{"formula": "PdLa2As2", "sg": "P63/mmc, hexagonal", "case": "+3% biaxial strain in (0001), no Poisson relaxation", "xc": "optB88-vdW", "DOS within ~0.2 eV of E_F [states/eV per atom]": 0.150}
{"formula": "Ga2Au2Sr", "sg": "P4/nmm, tetragonal", "xc": "N12", "DOS within ~0.2 eV of E_F [states/eV per atom]": 0.441}
{"formula": "AgNi2IO6", "sg": "R3", "xc": "HISS", "remark": "not the ground state", "conduction-band effective mass [m0]": 0.38}
{"formula": "C2N2Te", "sg": "Cmce, orthorhombic", "case": "under 1.5 GPa", "xc": "HLE16", "direction-averaged hole mass m_h (harmonic mean) [m0]": 1.521}